Calculated properties

B3LYP-D4/C-PCM predicts that the first transition state in the aqueous oxidation of the Si-Ge bond of Si(OH)3-GeH3 (a cluster model of SiGe) by H2O2 with NH3 (3 further explicit waters, etchant at 1 mol/L, its parts already together, multistep oxidation; at this point: Si-O forms) has a Si(central)–Ge(leaving) bond length of 2.387 Å, an unsigned wavenumber of the imaginary mode of 148 cm^-1, a length of the forming Si–O bond of 2.372 Å and an angle of the bond being formed to the leaving-group bond of 77 °.
B3LYP-D4/C-PCM gives the first transition state in the aqueous cleavage of the Si-Ge bond of Si(GeH3)3-GeH3 (a cluster model of SiGe) by water (helped by NH3) (3 further explicit waters, etchant at 1 mol/L, associative path; at this point: Si-O forms and H transfer) a Si(central)–Ge(leaving) bond length of 2.390 Å, an unsigned wavenumber of the imaginary mode of 130 cm^-1, a length of the forming Si–O bond of 2.245 Å and an angle of the bond being formed to the leaving-group bond of 84 °.
B3LYP-D4/C-PCM gives the third transition state in the aqueous cleavage of the Si-Ge bond of SiH2(GeH3)-GeH3 (a cluster model of SiGe) by HF (6 further explicit waters, etchant at 1 mol/L, associative path; at this point: H transfer) a Si(central)–Ge(leaving) bond length of 3.935 Å and an unsigned wavenumber of the imaginary mode of 813 cm^-1.
B3LYP-D4/C-PCM gives TS1 for Si-Ge cleavage of Si(GeH3)(OH)F-GeH3 (SiGe cluster model) by aqueous F⁻ (3 further explicit waters, etchant at 1 mol/L, associative path; at this point: Si-F forms) a Si(central)–Ge(leaving) bond length of 2.391 Å, an unsigned wavenumber of the imaginary mode of 77 cm^-1, a length of the forming Si–F bond of 2.297 Å and an angle of the bond being formed to the leaving-group bond of 80 °.
B3LYP-D4/C-PCM gives the first transition state in the aqueous oxidation of the Si-Ge bond of Si(GeH3)(SiH3)(OH)-GeH3 (a cluster model of SiGe) by H2O2 (3 further explicit waters, etchant at 1 mol/L, multistep oxidation; at this point: Si-O forms and H transfer) a Si(central)–Ge(leaving) bond length of 2.504 Å, an unsigned wavenumber of the imaginary mode of 430 cm^-1, a length of the forming Si–O bond of 2.012 Å and an angle of the bond being formed to the leaving-group bond of 174 °.
B3LYP-D4/C-PCM predicts that the 3rd TS for Si-Ge cleavage with OH⁻(aq) as the etching species and the SiF3-Ge(SiH3)3 cluster standing in for SiGe (3 further explicit waters, etchant at 1 mol/L, associative path; at this point: Si-O forms) has a Si(central)–Ge(leaving) bond length of 4.622 Å, an unsigned wavenumber of the imaginary mode of 41 cm^-1, a length of the forming Si–O bond of 2.817 Å and an angle of the bond being formed to the leaving-group bond of 76 °.
B3LYP-D4/C-PCM gives the 3rd TS for Si-Ge cleavage with HF2⁻(aq) as the etching species and the Si(GeH3)(OH)2-GeH3 cluster standing in for SiGe (1 further explicit water, etchant at 1 mol/L, associative path; at this point: 2 H transfers) a Si(central)–Ge(leaving) bond length of 4.124 Å and an unsigned wavenumber of the imaginary mode of 962 cm^-1.
B3LYP-D4/C-PCM gives the first transition state for breaking the Si-Ge bond between SiH(OH)2 and GeH3 (SiGe cluster model) by OH⁻ in the presence of N(CH3)4⁺ in water (3 further explicit waters, etchant at 1 mol/L, its parts already together, associative path; at this point: Si-O forms and 2 H transfers) a Si(central)–Ge(leaving) bond length of 2.386 Å, an unsigned wavenumber of the imaginary mode of 47 cm^-1, a length of the forming Si–O bond of 2.650 Å and an angle of the bond being formed to the leaving-group bond of 75 °.